Simulation summary

When Pt on Nb's site in NbAl3 (I4/mmm) (rich limits set by the pure elements or spontaneous vacancies, ignoring other compounds) is calculated with r2SCAN meta-GGA (remark: not checked against measurements), the defect formation energy of dissolved Pt, Nb-rich chemical potentials, bulk Pt reference is 0.54 eV and the defect formation energy of dissolved Pt, Al-rich chemical potentials, bulk Pt reference is -1.39 eV.

When the AlCl2 + NiCl2 → AlCl3 + NiCl reaction with all species adsorbed on Al-terminated NiAl(100) is calculated with r²SCAN+rVV10//rev-vdW-DF2 (remark: this method puts whole depositions too far uphill), the surface reaction energy ΔE, each adsorbate in its own cell is -0.09 eV.

We ran HSE06-D3(BJ) on r²SCAN+rVV10 geometries on a bilayer of H-WSeTe (Se-W-Te from the bottom) on H-WSeTe (Te-W-Se from the bottom) sliding from AbA BcB to AbA CaC stacking (site letters run upward through the stack, cations lowercase and anions uppercase) (remark: not checked against measurements) and found that its change in the electrostatic potential jump, upper minus lower vacuum is 123.3 mV and its reversible 2D polarisation P_⊥ (half the absolute change in perpendicular dipole moment per unit area) is 0.546 pC/m.

When the dissociation of gaseous ScCl2(NiPr2)⁻ into ScCl2 and NiPr2⁻ is calculated with ωB97M-V//ωB97X-D3(BJ) (remark: not checked against measurements), the reaction energy for dissociation at 0 K is 4.22 eV.

When a Cr interstitial defect (Cr_i) in α-quartz GeO2 (at the lowest point of the migration energy curve) is calculated with DFT (PBEsol) (remark: a rival form or path lies close; not checked against measurements), the charge-state +3 relaxation volume, Fermi level pinned to the valence band edge is -2.9 Å^3 and the relaxation volume in charge state +3 with the Fermi level at the conduction band minimum is 12.1 Å^3.

We ran rev-vdW-DF2 on the band of the Si-H stretch of SiH bonded to two Cl and N (one mode per cell) at the reacting site after the step N-H* + SiHCl3 → N-SiHCl2* + HCl on β-Si3N4(0001) with 6.0 NH2 and 6.0 NH per nm² (1.5 nm² cell) (remark: not checked against measurements; the product may have lower forms) and found that its IR band intensity per simulation cell (electric field along the surface normal) is 0.6 km/mol.

We ran optB86b-vdW on a parallel bilayer of WSi2N4 sliding from AbBcBbA BcCaCcB to AbBcBbA CaAbAaC stacking (in-plane lattice strained +4% along both axes, site letters run upward, cations lowercase and anions uppercase) (remark: not checked against measurements; this method probably binds layers somewhat too strongly) and found that its E_b is 27.58 meV Å⁻², its sliding activation barrier E_a is 16.63 meV per unit cell and its sliding energy barrier per unit area is 2.099 meV Å⁻².

We ran ωB97X-D3(BJ) on the reactant complex of the gas-phase abstraction Sc(Me-amd)3 + CH3 → Sc(CH3NC(CH3)NCH2)(Me-amd)2 + CH4 (doublet; Me-amd: N,N'-dimethylacetamidinate) and found that its entropy relative to the separated reactants at 298 K and 1 bar is -93.5 J/(mol K), its Σq_Hirshfeld (atoms of reactant 1) is -0.03 e and its total spin population on the atoms of the first reactant is 0.05.